{"formula": "ZB gallium arsenide", "case": "arsenic–boron complex (AsGa–BGa), charge +1, spin 1/2, about Cs symmetry, nucleus: As with 1 B at 2.13 Å, 2 Ga at 2.51 Å and 1 As at 2.65 Å, with the most spin", "xc": "hybrid DFT (HSE06)", "eQV_zz/h at the ⁷⁵As nucleus [MHz]": 102, "asymmetry of the EFG tensor": 0.24, "∫(ρ↑ − ρ↓) dV over the atom's Voronoi cell [electrons]": 0.268, "PAW-sphere s spin population of the atom [electrons]": 0.016, "site-projected net spin of p character (PAW sphere) [electrons]": 0.141}